First-principles data

A surface Mo atom (bonded to 10 Mo, and to O of the adsorbate; 0.1 Å above the adsorbate-free surface's top heavy atom; one of 2 alike) beside intact adsorbed SO2 on bare Mo(110) (coverage 0.89 per nm²) was studied in r²SCAN on r²SCAN+rVV10 geometries (remark: at best metastable, as a reacted form is lower), where its initial-state Bader charge of Mo (no core hole) equals 0.29 e and its final-state partial charge on Mo from Bader analysis, including the charge of the core hole equals -0.15 e.
Within r²SCAN on r²SCAN+rVV10 geometries, a Mo atom (in ClMoO2; bonded to 2 O and Cl, and to 2 O of the surface) of reacted MoO2Cl2 (split into ClMoO2 (on O and Zn) and Cl (on Zn)) on clean wurtzite ZnO(10-10) (coverage 0.75 per nm²) (remark: other products may be lower) is found to have an initial-state Bader charge of Mo (no core hole) of 2.65 e.